Formula; Space group; Case; Theory; Remark; Result
Sr3GaSb3; P21/c; Cd substituting for Ga (site 1 of 2), 1 in 8; BLYP; doubtful: it includes the strain energy of another functional's geometry; energy of substitution 0.14 eV
Ir4Nb5Zn; P4/mmm, no. 123; Ta dopant on a Nb site (site 2 of 3), sublattice concentration 1/20; BEEF-vdW; doubtful: it includes the strain energy of another functional's geometry; energy of substitution -0.07 eV
Cu2F6La(010) slab; C2/m, no. 12; t_film = 6.1 Å; PBEsol; -; "electronic DOS in a window of about ±0.2 eV centered on the Fermi energy 0.436 states/eV per atom; spin polarisation of the electronic states near the Fermi level -100 %; highest spin moment of any atom 0.543 μB"
NbS6Se2W3; P3m1, no. 156; P dopant on a Se site (site 2 of 2), sublattice concentration 1/8; MGGAC; -; electronic DOS in a window of about ±0.4 eV centered on the Fermi energy 0.277 states/eV per atom
Al3Ru2; I4/mmm, no. 139; Au dopant on an Al site (next to 6 Al and 8 Ru), sublattice concentration 1/15; optB88-vdW; doubtful: it includes the strain energy of another functional's geometry; energy of substitution 2.27 eV
δ-AuSn; P63/mmc; Fe substituting for Au, 1 in 16; r²SCAN; -; "lattice parameter a 4.342 angstrom; lattice parameter c 5.563 angstrom; mean dopant-site bond length (CN = 8) 2.760 angstrom; relative change in volume per atom -1.261 %"
S7SeSn2Zr2; P3m1, no. 156; Br dopant on a S site (site 5 of 7), Br doping level: 3.57%; rVV10; -; "computed max. energy gap near EF 0.244 eV; computed gap between the highest occupied and lowest unoccupied levels 0.000 eV"
monoclinic NiTi(001) slab; -; t_film = 4.6 Å; WC; doubtful: it includes the strain energy of another functional's geometry; surface formation energy 1.93 J/m2
Mo2RhV3(110) slab; P4/mmm, no. 123; t_film = 4.3 Å; WC; doubtful: it includes the strain energy of another functional's geometry; surface formation energy 2.73 J/m2
Ag5Hg4P8Cl5; C2/m; neutral Ag vacancy (3-fold site), 44-atom cell, from the pure elements; PBEsol; doubtful; E_f 1.07 eV
Ti2VGe2; P4/mbm; -; SevenNet-0 (machine-learned potential); -; bulk modulus 127 GPa
InNa2S4Tl; P2/m, no. 10; neutral vacancy on the Tl sublattice, relative to the pure elements, supercell of 32 atoms; N12; doubtful: it includes the strain energy of another functional's geometry; E_f 4.19 eV
Au6HfMg5(100) slab; C2/m, no. 12; t_film = 7.0 Å; HSE06; -; computed electronic band gap 0.00 eV
δ-molybdenum mononitride; P63mc, no. 186; Li dopant on a Mo site (site 1 of 2), sublattice concentration 1/16; HSE06; -; electronic DOS in a window of about ±0.4 eV centered on the Fermi energy 0.293 states/eV per atom
Ti3WRu2; P4/mmm; -; PET-OMAD-S (machine-learned potential); -; "arithmetic mean of the Voigt and Reuss shear moduli 76.99 GPa; isotropic Young's modulus in the Voigt–Reuss–Hill (VRH) scheme 204.5 GPa; elastic stiffness coefficient c11 328.7 GPa; elastic stiffness coefficient c12 141.6 GPa; elastic stiffness coefficient c13 128.0 GPa; elastic stiffness coefficient c33 333.9 GPa"
CuGe2Sc2; C2/m, no. 12; Mn dopant on a Sc site (15-fold site), sublattice concentration 1/12; r²SCAN; -; "lattice parameter a 10.01 angstrom; cell length b 4.057 angstrom; lattice parameter c 9.629 angstrom; mean dopant-site bond length (CN = 15) 3.167 angstrom; relative change in volume per atom -0.884 %"
Hf4Mn; I4/m, no. 87; neutral Hf-on-Mn antisite, 25-atom cell, Hf-rich growth conditions; r²SCAN; -; E_f 1.55 eV
Bi2Ga2Sb2Te9; C2/m, no. 12; -; r²SCAN+rVV10; -; electronic DOS in a window of about ±0.4 eV centered on the Fermi energy 0.176 states/eV per atom
Pd4Pt(110) slab; I4/m, no. 87; t_film = 4.3 Å; HSE12s; -; vacuum work function 4.71 eV
palladium phosphide sulfide; P213, no. 198; neutral P interstitial, relative to the pure elements, supercell of 24 atoms; SevenNet-l3i5 (machine-learned potential); -; E_f 1.66 eV
Ag2CdSSe3Si; Cm, no. 8; Na dopant on a Cd site, sublattice concentration 1/4; HSE06; -; "computed max. energy gap near EF 1.564 eV; computed gap between the highest occupied and lowest unoccupied levels 0.000 eV"
Ga2In3PSb4; R3m, no. 160; Ge dopant on a Sb site (site 2 of 4), sublattice concentration 1/16; PBEsol; -; energy of substitution 0.34 eV
Al3Ir; P63/mmc, no. 194; Pt dopant on an Ir site, Pt doping level: 12.5%; r²SCAN; -; "lattice parameter a 4.279 angstrom; lattice parameter c 7.736 angstrom; mean dopant-site bond length (CN = 11) 2.693 angstrom; relative change in volume per atom 0.302 %"
B2S5Sr2; P1, no. 1; Sb dopant on a S site (site 5 of 5), sublattice concentration 1/20; PBEsol; -; "M_tot per cell 1 μB; highest spin moment of any atom 0.167 μB"
AlAu2Ca(100) slab; Pnma, no. 62; t_film = 7.5 Å; vdW-DF2; -; electronic DOS in a window of about ±0.2 eV centered on the Fermi energy 0.510 states/eV per atom
AlAs2In4Sb3(100) slab; Imm2, no. 44; t_film = 8.9 Å; PBEsol; -; ionization potential 4.65 eV
Pt4AuCu; P4/mmm; (110) surface, 5.9 Å film; AM05; -; electronic DOS in a window of about ±0.2 eV centered on the Fermi energy 1.224 states/eV per atom
BiBrMgS2(100) slab; C2/m, no. 12; t_film = 6.3 Å; HSE06+BSE; -; "lowest direct exciton binding energy 1.107 eV; optical gap (lowest bright exciton) 1.185 eV"
CaHf3Pd12; P4/mmm, no. 123; neutral vacancy on the Hf sublattice (site 1 of 2), supercell of 32 atoms; r²SCAN; -; electronic DOS in a window of about ±0.4 eV centered on the Fermi energy 0.600 states/eV per atom
CuHfSn; I4/mmm, no. 139; -; r²SCAN+rVV10; -; electronic DOS in a window of about ±0.4 eV centered on the Fermi energy 0.347 states/eV per atom
In2GeSTe2; Fmm2; -; PBEsol; -; average volume per atom 25.8 Å3/atom
Ga5In2P3Sb4; Cm, no. 8; -; r²SCAN; -; computed gap between the highest occupied and lowest unoccupied levels 0.000 eV